formula; space group; system; functional; remark; energy relative to the FM-initialized state [meV per Cr atom]
CuAl2-type chromium diantimonide; I4/mcm; magnetic moments reversed on every other (001) plane; WC; doubtful: it includes the strain energy of another functional's geometry; 237.9
orthorhombic Cr₂PBr₂I; Pmm2; treated as non-magnetic; DFT-LDA; doubtful: it includes the strain energy of another functional's geometry; 367.9
hexagonal CrLaGe₃; P6₃/mmc; magnetic moments reversed on every other (0001) plane; GGA-PBEsol; doubtful: it includes the strain energy of another functional's geometry; 117.0
CrTaN2; P4/mmm; spins alternating (100) planes; TPSS; doubtful: it includes the strain energy of another functional's geometry; 101.8
NiAs-type chromium antimonide; -; treated as non-magnetic; SCAN; doubtful: it includes the strain energy of another functional's geometry; 919.6
CrTaTe4; P2/m; no spin; LDA (VWN); doubtful: it includes the strain energy of another functional's geometry; 193.3
monoclinic Cr₂NaKSe₄; C2/m; treated as non-magnetic; GGA-PBEsol; -; 836.7
orthorhombic CrInO₃; Pna2₁; treated as non-magnetic; GGA-PBE; -; 1376
tetragonal Au₄Cr; I4/m; magnetic moments reversed on every other (001) plane; GGA-PBEsol; doubtful: it includes the strain energy of another functional's geometry; -123.1
rhombohedral silver chromium disulfide; R3m; treated as non-magnetic; GGA-PBE; doubtful: it includes the strain energy of another functional's geometry; 1092
orthorhombic lanthanum chromium oxide; Pnma; magnetic moments reversed on every other (110) plane; PBE+U; doubtful: it includes the strain energy of another functional's geometry; -33.44
MgCr4O8; F-43m; no spin; AM05; doubtful: it includes the strain energy of another functional's geometry; 252.6
KCrS2; R-3m; no spin; LDA+U; doubtful: it includes the strain energy of another functional's geometry; 2679
tetragonal Cr₂Zr₄C₃N₃; P4mm; treated as non-magnetic; GGA-PBEsol; doubtful: it includes the strain energy of another functional's geometry; 314.7
calcite-type chromium(III) borate; -; magnetic moments reversed on every other (0001) plane; PW91; doubtful: it includes the strain energy of another functional's geometry; 8.81
CaCrCl5; C2/c; no spin; GGA-PBEsol; -; 1542
spinel CdCr2S4; Fd-3m; spins alternating (001) planes; GGA-PBE; doubtful: it includes the strain energy of another functional's geometry; 55.30
AuAlCr4S8; F-43m; no spin; GGA-PBE; -; 605.5
spinel cadmium chromite; Fd-3m; treated as non-magnetic; GGA-PBE; doubtful: it includes the strain energy of another functional's geometry; 1856
monoclinic chromium(II,III) fluoride; C2/c; treated as non-magnetic; r2SCAN meta-GGA; doubtful: it includes the strain energy of another functional's geometry; 2704
monoclinic Cr₂Ta₃HfC₆; C2; treated as non-magnetic; GGA-PBE; doubtful: it includes the strain energy of another functional's geometry; 268.5
ScCrO3; R3c; no spin; PBE+U; doubtful: it includes the strain energy of another functional's geometry; 2743
tetragonal NbCrN₂; P4/mmm; treated as non-magnetic; AM05; doubtful: it includes the strain energy of another functional's geometry; 346.6
CrSi; P63/mmc; spins alternating (0001) planes; GGA-PBEsol; doubtful: it includes the strain energy of another functional's geometry; 1.89